Calculated properties

Formula, Symmetry, Case, Theory, E_vac − E_VBM [eV], measured
Sb2Te3, -, "sheet, under -0.5% of biaxial strain in its plane", DFT (r2SCAN), 4.9, -
(11-20)-oriented Zn5Se4Te surface, R3m, 4.0 Å thick layer, DFT-PBEsol, 5.8, -
InAlPAs, P3m1, "(11-20) surface, 4.1 Å film", hybrid DFT (HSE06), 6.1, -
(11-20)-oriented In2PSb surface, P3m1, 17.8 Å thick layer, DFT (r2SCAN), 4.7, -
(100)-oriented alpha-As2Te3 surface, -, 13.9 Å thick layer, BLYP, 4.4, -
(10-10)-oriented wurtzite InSb surface, -, 15.9 Å thick layer, hybrid DFT (HSE06), 4.9, InSb (F-43m): ionisation energy 4.8 eV (photoemission threshold)
(110)-oriented zinc-blende SiGe surface, -, H-capped slab of thickness 11.8 Å, PBE0@PBE, 5.1, -
Si2N2O, Cmc21, "(110) surface, 9.4 Å film", DFT (r2SCAN), 6.9, -
InGaAlAs3, P3m1, "(11-20) surface, 6.2 Å film", DFT (r2SCAN), 5.4, -
(100)-oriented Li3AgCl3Br surface, I4mm, 7.8 Å thick layer, DFT-PBEsol, 5.9, -
GeSi3, Pmc21, "(010) surface, 6.7 Å film, hydrogen-capped", DFT (r2SCAN), 4.7, -
tantalum oxide (Ta2O5), Cmmm, "(100) facet, 5.8 Å thick layer", DFT-PBE, 6.1, -